Task: estimate the r2SCAN result for Y₃TaB₇ (Cmcm).
Answer: ⟨q_Bader⟩(Y) 1.65 e, ⟨q_Bader⟩(Ta) 1.31 e and ⟨q_Bader⟩(B) -0.89 e

Q: What does r2SCAN give for Sc4GaC2Bi (P-6m2)?
A: The ⟨q_Bader⟩(Sc) is 1.65 e, the ⟨q_Bader⟩(Ga) is -1.23 e, the ⟨q_Bader⟩(C) is -2.24 e and the ⟨q_Bader⟩(Bi) is -0.89 e.

Q: What does r2SCAN give for MgRhSn2 (Cmcm)?
A: The ⟨q_Bader⟩(Mg) is 1.56 e, the ⟨q_Bader⟩(Rh) is -1.52 e and the ⟨q_Bader⟩(Sn) is -0.02 e.

Q: What does r2SCAN give for Pd2PtTe4 (C2/m)?
A: The ⟨q_Bader⟩(Pd) is -0.11 e, the ⟨q_Bader⟩(Pt) is -0.41 e and the ⟨q_Bader⟩(Te) is 0.16 e.